Calculated properties

formula & system & method & result \\
\hline
free pair of neutral chlorine and strontium atoms & lowest electronic state found, spin-unrestricted & scalar-relativistic r2SCAN & mean-square total spin ⟨S²⟩ at a distance of 0.2 Å 0.75; mean-square total spin ⟨S²⟩ at a distance of 0.25 Å 0.75; mean-square total spin ⟨S²⟩ at a distance of 0.3 Å 0.75; mean-square total spin ⟨S²⟩ at a distance of 0.35 Å 0.75; mean-square total spin ⟨S²⟩ at a distance of 0.4 Å 0.75; mean-square total spin ⟨S²⟩ at a distance of 0.45 Å 0.75 \\
free pair of neutral fluorine and mercury atoms & lowest electronic state found, spin-unrestricted & scalar-relativistic r2SCAN & mean-square total spin ⟨S²⟩ at a distance of 0.25 Å 0.76; mean-square total spin ⟨S²⟩ at a distance of 0.3 Å 0.75; mean-square total spin ⟨S²⟩ at a distance of 0.35 Å 0.76; mean-square total spin ⟨S²⟩ at a distance of 0.4 Å 0.75; mean-square total spin ⟨S²⟩ at a distance of 0.45 Å 0.76; mean-square total spin ⟨S²⟩ at a distance of 0.5 Å 0.76 \\
free pair of neutral manganese and zirconium atoms & lowest electronic state found, spin-unrestricted & scalar-relativistic r2SCAN & mean-square total spin ⟨S²⟩ at a distance of 1.2 Å 0.75; mean-square total spin ⟨S²⟩ at a distance of 1.3 Å 0.75; mean-square total spin ⟨S²⟩ at a distance of 1.4 Å 0.75; mean-square total spin ⟨S²⟩ at a distance of 1.5 Å 0.75; mean-square total spin ⟨S²⟩ at a distance of 1.6 Å 0.76; mean-square total spin ⟨S²⟩ at a distance of 1.8 Å 1.65 \\
Fe–Fe pair (neutral atoms, isolated) & lowest electronic state found, spin-unrestricted & scalar-relativistic r2SCAN & mean-square total spin ⟨S²⟩ at a distance of 0.6 Å 6.00; mean-square total spin ⟨S²⟩ at a distance of 0.7 Å 6.02; mean-square total spin ⟨S²⟩ at a distance of 0.8 Å 6.02; mean-square total spin ⟨S²⟩ at a distance of 0.9 Å 2.15; mean-square total spin ⟨S²⟩ at a distance of 1 Å 2.01; mean-square total spin ⟨S²⟩ at a distance of 1.1 Å 2.01 \\
He–He pair (neutral atoms, isolated) & lowest electronic state found, spin-unrestricted & scalar-relativistic r2SCAN & mean-square total spin ⟨S²⟩ at a distance of 2 Å 0.00; mean-square total spin ⟨S²⟩ at a distance of 2.2 Å 0.00 \\
free pair of neutral rubidium and ruthenium atoms & lowest electronic state found, spin-unrestricted & scalar-relativistic r2SCAN & mean-square total spin ⟨S²⟩ at a distance of 1.3 Å 0.75; mean-square total spin ⟨S²⟩ at a distance of 1.4 Å 0.76; mean-square total spin ⟨S²⟩ at a distance of 1.5 Å 0.75; mean-square total spin ⟨S²⟩ at a distance of 1.6 Å 0.75; mean-square total spin ⟨S²⟩ at a distance of 1.8 Å 0.76; mean-square total spin ⟨S²⟩ at a distance of 2 Å 0.80 \\
free pair of neutral nitrogen and iron atoms & lowest electronic state found, spin-unrestricted & scalar-relativistic r2SCAN & mean-square total spin ⟨S²⟩ at a distance of 0.125 Å 3.75; mean-square total spin ⟨S²⟩ at a distance of 0.15 Å 3.75; mean-square total spin ⟨S²⟩ at a distance of 0.2 Å 0.78; mean-square total spin ⟨S²⟩ at a distance of 0.25 Å 0.78; mean-square total spin ⟨S²⟩ at a distance of 0.3 Å 0.78; mean-square total spin ⟨S²⟩ at a distance of 0.35 Å 3.75 \\
free pair of neutral titanium and cobalt atoms & lowest electronic state found, spin-unrestricted & scalar-relativistic r2SCAN & mean-square total spin ⟨S²⟩ at a distance of 0.2 Å 8.77; mean-square total spin ⟨S²⟩ at a distance of 0.25 Å 0.75; mean-square total spin ⟨S²⟩ at a distance of 0.3 Å 0.76; mean-square total spin ⟨S²⟩ at a distance of 0.35 Å 0.76; mean-square total spin ⟨S²⟩ at a distance of 0.4 Å 0.76; mean-square total spin ⟨S²⟩ at a distance of 0.45 Å 3.75 \\
free pair of neutral zinc and mercury atoms & lowest electronic state found, spin-unrestricted & scalar-relativistic r2SCAN & mean-square total spin ⟨S²⟩ at a distance of 0.8 Å 2.01; mean-square total spin ⟨S²⟩ at a distance of 0.9 Å 2.01; mean-square total spin ⟨S²⟩ at a distance of 1 Å 2.01; mean-square total spin ⟨S²⟩ at a distance of 1.1 Å 2.03; mean-square total spin ⟨S²⟩ at a distance of 1.2 Å 2.01; mean-square total spin ⟨S²⟩ at a distance of 1.3 Å 2.01 \\
free pair of neutral chlorine and copper atoms & lowest electronic state found, spin-unrestricted & scalar-relativistic r2SCAN & mean-square total spin ⟨S²⟩ at a distance of 0.2 Å 2.01; mean-square total spin ⟨S²⟩ at a distance of 0.25 Å 2.00; mean-square total spin ⟨S²⟩ at a distance of 0.3 Å 2.01; mean-square total spin ⟨S²⟩ at a distance of 0.35 Å 2.01; mean-square total spin ⟨S²⟩ at a distance of 0.4 Å 2.01; mean-square total spin ⟨S²⟩ at a distance of 0.45 Å 2.01 \\
free pair of neutral silver and antimony atoms & lowest electronic state found, spin-unrestricted & scalar-relativistic r2SCAN & mean-square total spin ⟨S²⟩ at a distance of 0.35 Å 2.02; mean-square total spin ⟨S²⟩ at a distance of 0.4 Å 2.02; mean-square total spin ⟨S²⟩ at a distance of 0.45 Å 2.01; mean-square total spin ⟨S²⟩ at a distance of 0.5 Å 1.00; mean-square total spin ⟨S²⟩ at a distance of 0.6 Å 0.00; mean-square total spin ⟨S²⟩ at a distance of 0.7 Å 0.00 \\
free pair of neutral magnesium and chlorine atoms & lowest electronic state found, spin-unrestricted & scalar-relativistic r2SCAN & mean-square total spin ⟨S²⟩ at a distance of 0.9 Å 0.76; mean-square total spin ⟨S²⟩ at a distance of 1 Å 0.76; mean-square total spin ⟨S²⟩ at a distance of 1.1 Å 0.75; mean-square total spin ⟨S²⟩ at a distance of 1.2 Å 0.75; mean-square total spin ⟨S²⟩ at a distance of 1.3 Å 0.75; mean-square total spin ⟨S²⟩ at a distance of 1.4 Å 0.75 \\
free pair of neutral scandium and zinc atoms & lowest electronic state found, spin-unrestricted & scalar-relativistic r2SCAN & mean-square total spin ⟨S²⟩ at a distance of 0.5 Å 0.76; mean-square total spin ⟨S²⟩ at a distance of 0.6 Å 3.77; mean-square total spin ⟨S²⟩ at a distance of 0.7 Å 3.77; mean-square total spin ⟨S²⟩ at a distance of 0.8 Å 3.77; mean-square total spin ⟨S²⟩ at a distance of 0.9 Å 3.77; mean-square total spin ⟨S²⟩ at a distance of 1 Å 3.77 \\
free pair of neutral carbon and germanium atoms & lowest electronic state found, spin-unrestricted & scalar-relativistic r2SCAN & mean-square total spin ⟨S²⟩ at a distance of 0.125 Å 0.00; mean-square total spin ⟨S²⟩ at a distance of 0.15 Å 0.00; mean-square total spin ⟨S²⟩ at a distance of 0.2 Å 0.00; mean-square total spin ⟨S²⟩ at a distance of 0.25 Å 0.00; mean-square total spin ⟨S²⟩ at a distance of 0.3 Å 0.00; mean-square total spin ⟨S²⟩ at a distance of 0.35 Å 0.00 \\
free pair of neutral boron and osmium atoms & lowest electronic state found, spin-unrestricted & scalar-relativistic r2SCAN & mean-square total spin ⟨S²⟩ at a distance of 0.2 Å 0.75; mean-square total spin ⟨S²⟩ at a distance of 0.25 Å 0.75; mean-square total spin ⟨S²⟩ at a distance of 0.3 Å 0.75; mean-square total spin ⟨S²⟩ at a distance of 0.35 Å 0.75; mean-square total spin ⟨S²⟩ at a distance of 0.4 Å 0.75; mean-square total spin ⟨S²⟩ at a distance of 0.45 Å 0.75 \\
free pair of neutral chlorine and molybdenum atoms & lowest electronic state found, spin-unrestricted & scalar-relativistic r2SCAN & mean-square total spin ⟨S²⟩ at a distance of 1.2 Å 0.75; mean-square total spin ⟨S²⟩ at a distance of 1.3 Å 0.75; mean-square total spin ⟨S²⟩ at a distance of 1.4 Å 8.76; mean-square total spin ⟨S²⟩ at a distance of 1.5 Å 8.76; mean-square total spin ⟨S²⟩ at a distance of 1.6 Å 8.76; mean-square total spin ⟨S²⟩ at a distance of 1.8 Å 8.76 \\
In–In pair (neutral atoms, isolated) & lowest electronic state found, spin-unrestricted & scalar-relativistic r2SCAN & mean-square total spin ⟨S²⟩ at a distance of 0.35 Å 2.02; mean-square total spin ⟨S²⟩ at a distance of 0.4 Å 2.02; mean-square total spin ⟨S²⟩ at a distance of 0.45 Å 2.02; mean-square total spin ⟨S²⟩ at a distance of 0.5 Å 1.00; mean-square total spin ⟨S²⟩ at a distance of 0.6 Å 0.00; mean-square total spin ⟨S²⟩ at a distance of 0.7 Å 0.00 \\
an isolated pair of neutral Ti and Hg atoms & lowest electronic state found, spin-unrestricted & scalar-relativistic r2SCAN & mean-square total spin ⟨S²⟩ at a distance of 0.7 Å 6.02; mean-square total spin ⟨S²⟩ at a distance of 0.8 Å 6.02; mean-square total spin ⟨S²⟩ at a distance of 0.9 Å 6.02; mean-square total spin ⟨S²⟩ at a distance of 1 Å 6.02; mean-square total spin ⟨S²⟩ at a distance of 1.1 Å 6.02; mean-square total spin ⟨S²⟩ at a distance of 1.2 Å 6.02 \\
free pair of neutral beryllium and cadmium atoms & lowest electronic state found, spin-unrestricted & scalar-relativistic r2SCAN & mean-square total spin ⟨S²⟩ at a distance of 0.125 Å 2.01; mean-square total spin ⟨S²⟩ at a distance of 0.15 Å 2.01; mean-square total spin ⟨S²⟩ at a distance of 0.2 Å 2.02; mean-square total spin ⟨S²⟩ at a distance of 0.25 Å 2.03; mean-square total spin ⟨S²⟩ at a distance of 0.3 Å 2.03; mean-square total spin ⟨S²⟩ at a distance of 0.35 Å 2.03 \\
an isolated pair of neutral Ge and Kr atoms & lowest electronic state found, spin-unrestricted & scalar-relativistic r2SCAN & mean-square total spin ⟨S²⟩ at a distance of 0.25 Å 2.00; mean-square total spin ⟨S²⟩ at a distance of 0.3 Å 0.00; mean-square total spin ⟨S²⟩ at a distance of 0.35 Å 0.00; mean-square total spin ⟨S²⟩ at a distance of 0.4 Å 0.00; mean-square total spin ⟨S²⟩ at a distance of 0.45 Å 0.00; mean-square total spin ⟨S²⟩ at a distance of 0.5 Å 0.00 \\
free pair of neutral manganese and lutetium atoms & lowest electronic state found, spin-unrestricted & scalar-relativistic r2SCAN & mean-square total spin ⟨S²⟩ at a distance of 0.3 Å 2.02; mean-square total spin ⟨S²⟩ at a distance of 0.35 Å 2.01; mean-square total spin ⟨S²⟩ at a distance of 0.4 Å 0.00; mean-square total spin ⟨S²⟩ at a distance of 0.45 Å 0.00; mean-square total spin ⟨S²⟩ at a distance of 0.5 Å 0.00; mean-square total spin ⟨S²⟩ at a distance of 0.6 Å 0.00 \\
an isolated pair of neutral Ne and P atoms & lowest electronic state found, spin-unrestricted & scalar-relativistic r2SCAN & mean-square total spin ⟨S²⟩ at a distance of 1.4 Å 0.76; mean-square total spin ⟨S²⟩ at a distance of 1.5 Å 0.76; mean-square total spin ⟨S²⟩ at a distance of 1.6 Å 0.76; mean-square total spin ⟨S²⟩ at a distance of 1.8 Å 3.75; mean-square total spin ⟨S²⟩ at a distance of 2 Å 3.75; mean-square total spin ⟨S²⟩ at a distance of 2.2 Å 3.75 \\
free pair of neutral selenium and palladium atoms & lowest electronic state found, spin-unrestricted & scalar-relativistic r2SCAN & mean-square total spin ⟨S²⟩ at a distance of 0.3 Å 1.00; mean-square total spin ⟨S²⟩ at a distance of 0.4 Å 2.00; mean-square total spin ⟨S²⟩ at a distance of 0.45 Å 0.00; mean-square total spin ⟨S²⟩ at a distance of 0.5 Å 0.00; mean-square total spin ⟨S²⟩ at a distance of 0.6 Å 0.00; mean-square total spin ⟨S²⟩ at a distance of 0.7 Å 0.00 \\
free pair of neutral boron and lutetium atoms & lowest electronic state found, spin-unrestricted & scalar-relativistic r2SCAN & mean-square total spin ⟨S²⟩ at a distance of 0.15 Å 6.00; mean-square total spin ⟨S²⟩ at a distance of 0.2 Å 6.00; mean-square total spin ⟨S²⟩ at a distance of 0.25 Å 2.00; mean-square total spin ⟨S²⟩ at a distance of 0.3 Å 2.00; mean-square total spin ⟨S²⟩ at a distance of 0.35 Å 0.00; mean-square total spin ⟨S²⟩ at a distance of 0.4 Å 0.00 \\
free pair of neutral calcium and iridium atoms & lowest electronic state found, spin-unrestricted & scalar-relativistic r2SCAN & mean-square total spin ⟨S²⟩ at a distance of 0.3 Å 0.88; mean-square total spin ⟨S²⟩ at a distance of 0.35 Å 0.75; mean-square total spin ⟨S²⟩ at a distance of 0.4 Å 0.75; mean-square total spin ⟨S²⟩ at a distance of 0.45 Å 0.76; mean-square total spin ⟨S²⟩ at a distance of 0.5 Å 0.75; mean-square total spin ⟨S²⟩ at a distance of 0.6 Å 0.75 \\
free pair of neutral magnesium and arsenic atoms & lowest electronic state found, spin-unrestricted & scalar-relativistic r2SCAN & mean-square total spin ⟨S²⟩ at a distance of 0.2 Å 3.75; mean-square total spin ⟨S²⟩ at a distance of 0.25 Å 0.75; mean-square total spin ⟨S²⟩ at a distance of 0.3 Å 0.75; mean-square total spin ⟨S²⟩ at a distance of 0.35 Å 0.75; mean-square total spin ⟨S²⟩ at a distance of 0.4 Å 0.76; mean-square total spin ⟨S²⟩ at a distance of 0.45 Å 0.76 \\
free pair of neutral zinc and tellurium atoms & lowest electronic state found, spin-unrestricted & scalar-relativistic r2SCAN & mean-square total spin ⟨S²⟩ at a distance of 2.2 Å 0.00; mean-square total spin ⟨S²⟩ at a distance of 2.4 Å 0.00 \\
free pair of neutral chlorine and mercury atoms & lowest electronic state found, spin-unrestricted & scalar-relativistic r2SCAN & mean-square total spin ⟨S²⟩ at a distance of 0.7 Å 0.75; mean-square total spin ⟨S²⟩ at a distance of 0.8 Å 0.75; mean-square total spin ⟨S²⟩ at a distance of 0.9 Å 0.75; mean-square total spin ⟨S²⟩ at a distance of 1 Å 0.76; mean-square total spin ⟨S²⟩ at a distance of 1.1 Å 0.76; mean-square total spin ⟨S²⟩ at a distance of 1.2 Å 0.76 \\
an isolated pair of neutral Be and Sc atoms & lowest electronic state found, spin-unrestricted & scalar-relativistic r2SCAN & mean-square total spin ⟨S²⟩ at a distance of 2.2 Å 3.79 \\
free pair of neutral potassium and ruthenium atoms & lowest electronic state found, spin-unrestricted & scalar-relativistic r2SCAN & mean-square total spin ⟨S²⟩ at a distance of 2 Å 1.06; mean-square total spin ⟨S²⟩ at a distance of 2.2 Å 3.75; mean-square total spin ⟨S²⟩ at a distance of 2.4 Å 3.82; mean-square total spin ⟨S²⟩ at a distance of 2.6 Å 3.82 \\
free pair of neutral carbon and neon atoms & lowest electronic state found, spin-unrestricted & scalar-relativistic r2SCAN & mean-square total spin ⟨S²⟩ at a distance of 1.3 Å 2.02; mean-square total spin ⟨S²⟩ at a distance of 1.4 Å 2.02; mean-square total spin ⟨S²⟩ at a distance of 1.5 Å 2.02; mean-square total spin ⟨S²⟩ at a distance of 1.6 Å 2.02; mean-square total spin ⟨S²⟩ at a distance of 1.8 Å 2.01; mean-square total spin ⟨S²⟩ at a distance of 2 Å 2.01 \\
an isolated pair of neutral Se and Hf atoms & lowest electronic state found, spin-unrestricted & scalar-relativistic r2SCAN & mean-square total spin ⟨S²⟩ at a distance of 1.4 Å 2.01; mean-square total spin ⟨S²⟩ at a distance of 1.5 Å 0.68; mean-square total spin ⟨S²⟩ at a distance of 1.6 Å 0.59; mean-square total spin ⟨S²⟩ at a distance of 1.8 Å 0.53; mean-square total spin ⟨S²⟩ at a distance of 2 Å 0.57; mean-square total spin ⟨S²⟩ at a distance of 2.2 Å 0.62 \\